Relaxed structures from a DFT study of CoCp(CO)2 adsorbed on Ir(111), with a quarter layer of O in fcc hollows (2×2)

They can include metastable forms and reference structures, such as a clean host or a free molecule. Learned potentials proposed many of the starting structures, and made any amorphous part.

A slab (C7CoH5Ir64O6), relaxed in r2SCAN+rVV10 with the first 32 atoms held:
83
Lattice="10.8437 0 0 -5.4218 9.3909 0 0 0 29" pbc="T T F"
Ir 0 1.565 5
Ir 2.711 1.565 5
Ir 5.422 1.565 5
Ir 8.133 1.565 5
Ir -1.355 3.913 5
Ir 1.355 3.913 5
Ir 4.066 3.913 5
Ir 6.777 3.913 5
Ir -2.711 6.261 5
Ir 0 6.261 5
Ir 2.711 6.261 5
Ir 5.422 6.261 5
Ir -4.066 8.608 5
Ir -1.355 8.608 5
Ir 1.355 8.608 5
Ir 4.066 8.608 5
Ir 1.355 0.783 7.213
Ir 4.066 0.783 7.213
Ir 6.777 0.783 7.213
Ir 9.488 0.783 7.213
Ir 0 3.13 7.213
Ir 2.711 3.13 7.213
Ir 5.422 3.13 7.213
Ir 8.133 3.13 7.213
Ir -1.355 5.478 7.213
Ir 1.355 5.478 7.213
Ir 4.066 5.478 7.213
Ir 6.777 5.478 7.213
Ir -2.711 7.826 7.213
Ir 0 7.826 7.213
Ir 2.711 7.826 7.213
Ir 5.422 7.826 7.213
Ir 1.351 2.326 9.409
Ir 4.071 2.346 9.369
Ir 6.781 2.336 9.396
Ir 9.489 2.342 9.367
Ir -2.702 4.691 9.371
Ir 0.015 4.703 9.423
Ir 2.713 4.693 9.365
Ir 5.405 4.68 9.402
Ir -4.06 7.045 9.365
Ir -1.364 7.049 9.445
Ir 1.343 7.048 9.39
Ir 4.07 7.041 9.406
Ir -5.412 9.379 9.364
Ir 0.004 9.385 9.399
Ir 2.694 9.372 9.393
Ir 2.744 0.003 9.467
Ir -1.345 3.877 11.539
Ir 2.732 6.293 11.544
Ir -0.034 1.528 11.611
Ir 5.511 1.617 11.613
Ir 8.078 1.57 11.616
Ir 1.326 3.878 11.587
Ir 4.026 3.924 11.609
Ir 6.771 3.854 11.621
Ir -2.762 6.213 11.573
Ir 5.378 6.262 11.619
Ir -4.105 8.594 11.563
Ir 1.332 8.559 11.586
Ir 4.063 8.555 11.614
Ir 2.594 1.579 11.678
Ir 0.044 6.16 11.75
Ir -1.409 8.48 11.852
O 4.123 0.903 12.817
O 9.438 0.757 12.903
O 6.74 5.426 12.9
O 2.673 3.213 12.951
C -0.292 5.795 13.637
Co 0.112 7.678 13.838
C -1.76 7.93 13.757
H 7.098 0.779 14.211
H 3.054 7.863 14.252
O -0.599 4.961 14.406
O -2.655 7.945 14.513
C 2.088 8.032 14.703
C 1.357 9.249 14.673
C 1.33 7.082 15.438
C 0.146 9.05 15.393
H 4.787 0.392 15.523
H 1.603 6.051 15.605
C 0.131 7.708 15.879
H -0.665 7.241 16.437

A slab (C7CoH5Ir64O6), relaxed in rev-vdW-DF2 with the first 32 atoms held:
83
Lattice="10.9141 0 0 -5.4571 9.4519 0 0 0 29.1885" pbc="T T F"
Ir 0 1.575 5.033
Ir 2.729 1.575 5.033
Ir 5.457 1.575 5.033
Ir 8.186 1.575 5.033
Ir -1.364 3.938 5.033
Ir 1.364 3.938 5.033
Ir 4.092 3.938 5.033
Ir 6.821 3.938 5.033
Ir -2.729 6.302 5.033
Ir 0 6.302 5.033
Ir 2.729 6.302 5.033
Ir 5.457 6.302 5.033
Ir -4.092 8.664 5.033
Ir -1.364 8.664 5.033
Ir 1.364 8.664 5.033
Ir 4.092 8.664 5.033
Ir 1.364 0.788 7.26
Ir 4.092 0.788 7.26
Ir 6.821 0.788 7.26
Ir 9.55 0.788 7.26
Ir 0 3.15 7.26
Ir 2.729 3.15 7.26
Ir 5.457 3.15 7.26
Ir 8.186 3.15 7.26
Ir -1.364 5.514 7.26
Ir 1.364 5.514 7.26
Ir 4.092 5.514 7.26
Ir 6.821 5.514 7.26
Ir -2.729 7.877 7.26
Ir 0 7.877 7.26
Ir 2.729 7.877 7.26
Ir 5.457 7.877 7.26
Ir 4.097 2.362 9.431
Ir 9.55 2.358 9.428
Ir -2.72 4.722 9.432
Ir 2.729 4.724 9.427
Ir -4.087 7.089 9.427
Ir -5.449 9.442 9.427
Ir 2.761 0.004 9.525
Ir 1.359 2.342 9.471
Ir 6.825 2.352 9.461
Ir 0.015 4.737 9.487
Ir 5.44 4.711 9.463
Ir -1.372 7.097 9.508
Ir 1.351 7.093 9.452
Ir 4.098 7.088 9.467
Ir 0.004 9.445 9.462
Ir 2.712 9.434 9.454
Ir -1.357 3.904 11.614
Ir -2.774 6.255 11.647
Ir 2.75 6.333 11.62
Ir -4.132 8.649 11.634
Ir -0.03 1.541 11.682
Ir 5.541 1.623 11.686
Ir 8.131 1.578 11.693
Ir 1.336 3.907 11.659
Ir 6.814 3.88 11.694
Ir 4.054 3.953 11.681
Ir 5.416 6.302 11.691
Ir 1.344 8.614 11.662
Ir 4.091 8.611 11.681
Ir 2.616 1.585 11.752
Ir 0.042 6.204 11.827
Ir -1.424 8.543 11.928
O 4.152 0.916 12.915
O 9.505 0.767 12.985
O 2.692 3.238 13.033
O 6.786 5.461 12.984
C -0.232 5.851 13.739
C -1.777 7.967 13.839
Co 0.111 7.763 13.923
H 3.04 8.343 14.283
H 6.783 0.974 14.418
O -0.485 5.01 14.531
O -2.68 7.945 14.598
C 2.064 8.336 14.757
C 1.167 9.44 14.845
C 1.47 7.233 15.441
H 1.895 6.236 15.528
C 0.027 9.025 15.595
H 4.614 0.186 15.815
C 0.212 7.659 15.974
H -0.49 7.044 16.53

A slab (C7CoH5Ir64O6), relaxed in vdW-DF2 with the first 32 atoms held:
83
Lattice="11.2731 0 0 -5.6365 9.7628 0 0 0 30.1484" pbc="T T F"
Ir 0 1.627 5.198
Ir 2.818 1.627 5.198
Ir 5.637 1.627 5.198
Ir 8.455 1.627 5.198
Ir -1.409 4.068 5.198
Ir 1.409 4.068 5.198
Ir 4.227 4.068 5.198
Ir 7.045 4.068 5.198
Ir -2.818 6.509 5.198
Ir 0 6.509 5.198
Ir 2.818 6.509 5.198
Ir 5.637 6.509 5.198
Ir -4.227 8.949 5.198
Ir -1.409 8.949 5.198
Ir 1.409 8.949 5.198
Ir 4.227 8.949 5.198
Ir 1.409 0.814 7.499
Ir 4.227 0.814 7.499
Ir 7.045 0.814 7.499
Ir 9.864 0.814 7.499
Ir 0 3.254 7.499
Ir 2.818 3.254 7.499
Ir 5.637 3.254 7.499
Ir 8.455 3.254 7.499
Ir -1.409 5.695 7.499
Ir 1.409 5.695 7.499
Ir 4.227 5.695 7.499
Ir 7.045 5.695 7.499
Ir -2.818 8.136 7.499
Ir 0 8.136 7.499
Ir 2.818 8.136 7.499
Ir 5.637 8.136 7.499
Ir 4.231 2.438 9.73
Ir 9.864 2.432 9.726
Ir -2.807 4.88 9.732
Ir 2.82 4.877 9.725
Ir -4.218 7.323 9.725
Ir -5.629 9.751 9.726
Ir 1.398 2.417 9.776
Ir 7.046 2.431 9.766
Ir 0.018 4.906 9.81
Ir 5.614 4.864 9.771
Ir -1.425 7.329 9.814
Ir 1.385 7.329 9.753
Ir 4.233 7.324 9.771
Ir 0.001 9.749 9.766
Ir 2.795 9.743 9.759
Ir 2.858 0.003 9.857
Ir -1.398 4.032 11.987
Ir -2.858 6.461 12.026
Ir 2.838 6.55 11.993
Ir -4.265 8.929 12.013
Ir 1.371 8.883 12.035
Ir -0.026 1.593 12.076
Ir 2.643 1.627 12.143
Ir 5.75 1.693 12.076
Ir 8.368 1.654 12.098
Ir 1.353 4.023 12.05
Ir 7.042 3.967 12.106
Ir 4.192 4.09 12.071
Ir 5.552 6.53 12.096
Ir 4.223 8.847 12.099
Ir 0.06 6.38 12.287
Ir -1.477 8.746 12.383
O 4.285 0.928 13.219
O 9.795 0.777 13.34
O 6.996 5.632 13.338
O 2.778 3.35 13.417
C -0.168 6.056 14.246
Co 0.162 8.019 14.449
C -1.754 8.277 14.383
H 7.382 0.833 14.889
H 3.179 8.32 14.935
O -0.404 5.218 15.046
O -2.653 8.294 15.146
C 2.213 8.469 15.387
C 1.452 9.674 15.36
C 1.476 7.498 16.134
C 0.241 9.447 16.084
H 5.088 0.405 16.232
H 1.782 6.481 16.319
C 0.258 8.099 16.577
H -0.512 7.624 17.162

A slab (Ir64O4), relaxed in vdW-DF2 with the first 32 atoms held:
68
Lattice="11.2731 0 0 -5.6365 9.7628 0 0 0 30.1484" pbc="T T F"
Ir 0 1.627 5.198
Ir 2.818 1.627 5.198
Ir 5.637 1.627 5.198
Ir 8.455 1.627 5.198
Ir -1.409 4.068 5.198
Ir 1.409 4.068 5.198
Ir 4.227 4.068 5.198
Ir 7.045 4.068 5.198
Ir -2.818 6.509 5.198
Ir 0 6.509 5.198
Ir 2.818 6.509 5.198
Ir 5.637 6.509 5.198
Ir -4.227 8.949 5.198
Ir -1.409 8.949 5.198
Ir 1.409 8.949 5.198
Ir 4.227 8.949 5.198
Ir 1.409 0.814 7.499
Ir 4.227 0.814 7.499
Ir 7.045 0.814 7.499
Ir 9.864 0.814 7.499
Ir 0 3.254 7.499
Ir 2.818 3.254 7.499
Ir 5.637 3.254 7.499
Ir 8.455 3.254 7.499
Ir -1.409 5.695 7.499
Ir 1.409 5.695 7.499
Ir 4.227 5.695 7.499
Ir 7.045 5.695 7.499
Ir -2.818 8.136 7.499
Ir 0 8.136 7.499
Ir 2.818 8.136 7.499
Ir 5.637 8.136 7.499
Ir 5.644 -0.001 9.742
Ir 8.457 -0.001 9.743
Ir 4.236 2.442 9.738
Ir 9.864 2.434 9.743
Ir -2.815 4.875 9.742
Ir 2.834 4.871 9.733
Ir -4.222 7.316 9.747
Ir 1.414 7.326 9.741
Ir -5.625 9.756 9.742
Ir 2.822 0.02 9.792
Ir 1.409 2.422 9.783
Ir 7.048 2.438 9.779
Ir 0.021 4.859 9.763
Ir 5.625 4.87 9.78
Ir -1.426 7.329 9.766
Ir 4.245 7.33 9.773
Ir -1.358 4.087 12.007
Ir 0.003 6.49 12.006
Ir 2.818 6.566 12.004
Ir -4.215 8.939 12.018
Ir 1.412 8.895 12.004
Ir -0.01 1.627 12.084
Ir 5.755 1.649 12.113
Ir 8.385 1.663 12.122
Ir 7.048 3.942 12.108
Ir 1.351 4.106 12.086
Ir 4.218 4.088 12.082
Ir -2.716 6.552 12.108
Ir 5.523 6.555 12.103
Ir -1.387 8.805 12.105
Ir 4.24 8.858 12.123
Ir 2.672 1.613 12.168
O 4.297 0.77 13.247
O 7.047 5.675 13.233
O 9.823 0.794 13.337
O 2.792 3.352 13.393
